Sc5P4O (I4), Ta substituting for Sc (13-fold site), 20% Ta; DFT (PBEsol); density of electronic states g(E) within roughly 0.4 eV on either side of the Fermi level: 0.464 states/eV per atom
CaFe2SiP (I4mm), neutral calcium vacancy, 25-atom cell; hybrid DFT (HSE06); spin polarization near the Fermi level: 14.47 %; maximum site-projected spin moment: 2.806 μ_B
LuTlPo2 (11-20) surface (R-3m), 8.8 Å film; DFT (PBEsol); E_vac − E_CBM: 3.43 eV
Ag4Cu (100) surface (I4/m), 9.5 Å film; DFT (PBEsol); E_surf: 1.31 J/m²
BaThP2O8 (C2/c), neutral thorium vacancy, 48-atom cell; DFT (r2SCAN); net spin magnetization integrated over the cell: 4 μ_B; maximum site-projected spin moment: 0.511 μ_B
Y6AlSb2 (P-62m), neutral yttrium vacancy (11-fold site), 27-atom cell; DFT (PBEsol); density of electronic states g(E) within roughly 0.4 eV on either side of the Fermi level: 1.279 states/eV per atom
InSeF (C2/m); PET-MAD-S 1.6+D3(BJ) (machine-learned potential); bulk modulus B: 28 GPa
CuBSe2 (Pna2_1), chlorine replacing selenium (site 1 of 2), 1 in 16; hybrid DFT (HSE06); theoretical widest DOS gap near the Fermi level EF: 0.887 eV; theoretical gap between the highest occupied and lowest unoccupied levels: 0.738 eV; net spin magnetization integrated over the cell: 1 μ_B; maximum site-projected spin moment: 0.167 μ_B
HfNb2CN2 (110) surface (I4mm), 6.7 Å film; r2SCAN+SOC; work function: 2.80 eV
ScTi2InC (P4/mmm), neutral C interstitial, 30-atom cell, from the pure elements; hybrid DFT (HSE06) (remark: doubtful: it includes the strain energy of another functional's geometry); formation energy: -0.71 eV
Cd4As5P3 (P1); mTASK (remark: doubtful); electron effective mass m*: 0.30 mₑ
Mg3Sc5MnSi6 (Amm2), close pair; DFT (r2SCAN); cell length a: 11.63 Å; unit-cell parameter b: 9.729 Å; cell length c: 9.655 Å; minimum Mn–Mn separation: 3.482 Å
Cd3Hg3S5Te (P3m1); HISS; theoretical widest DOS gap near the Fermi level EF: 0.377 eV; theoretical gap between the highest occupied and lowest unoccupied levels: 0.377 eV
Sc2SbSe (Pmmn); PET-MAD-S 1.6 (machine-learned potential); ΔHf: -1.47 eV atom⁻¹
MoZnInF6 (P312); MACE-MPA-0 (machine-learned potential) (remark: without LO-TO splitting); highest optical phonon frequency at Γ: 471 1/cm
BaSr3Se3Te (Immm); PET-OMAD-S (machine-learned potential); bulk modulus B: 39 GPa
FeNi2, (001) film, about 9 Å thick, with Mn for the outermost Fe; hybrid DFT (HSE06); work function: 4.11 eV
La8PdSn2 (C2/m); DFT (PBEsol); cell length a: 19.23 Å; unit-cell parameter b: 5.404 Å; cell length c: 6.868 Å; density ρ: 7.240 g/cc; mean nearest-neighbor separation: 3.105 Å; β (conventional cell): 110.7 °
LaScZn2 (110) surface (P4/mmm), 9.7 Å film; DFT (r2SCAN); work function: 3.33 eV
Sc6Sb5Se (C2/m), neutral antimony vacancy (site 1 of 3), 36-atom cell, from the pure elements; DFT (r2SCAN); formation energy: 3.37 eV
Y2Ni2Se (10-11) surface (R-3m), 13.4 Å film; DFT (PBEsol); E_surf: 1.53 J/m²
Ti2CrCo (110) surface (Fm-3m), 6.3 Å film; DFT (PBEsol); density of electronic states g(E) within roughly 0.2 eV on either side of the Fermi level: 1.091 states/eV per atom; spin polarization near the Fermi level: -29.29 %; maximum site-projected spin moment: 2.343 μ_B
Ni7Au2 (P-31m); PBEsol+DMFT; largest screened d-shell local moment in the paramagnetic phase: 0.401 μ_B; largest instantaneous d-shell magnetic moment: 1.036 μ_B
K2HgGeSe4 (100) surface (I-42m), 7.9 Å film; hybrid DFT (HSE06); theoretical energy band gap: 2.99 eV